compound	case	functional	remark	standard Gibbs energy change at 25 °C [kJ/mol]
aqueous conversion of [Ba(C4H4O6)(H2O)6] (distorted tricapped trigonal prismatic, singlet, ligand bound by 2 alcohol OH and 1 carboxyl O, protonated at coordinated alcohol O ×2) to [Ba(C4H4O6)(H2O)7] (bicapped square antiprismatic, singlet, ligand bound by 2 alcohol OH and 1 carboxyl O, protonated at coordinated alcohol O ×2)	balanced by liquid water; ligand, in any protonation state: L-tartrate	ωB97M-V/SMD//B3LYP-D4 with no outer waters	not checked against measurements	19.0
the aqueous conversion of [Sc(C3H2O4)2(H2O)2]⁻ (octahedral, singlet, ligand bound by 4 carboxyl O) to [Sc(C3H2O4)2(H2O)3]⁻ (pentagonal bipyramidal, singlet, ligand bound by 4 carboxyl O)	balanced by liquid water; ligand, in any protonation state: malonate	LC-ωPBE-D3(BJ)/SMD//B3LYP-D4 with no outer waters	not checked against measurements	35.3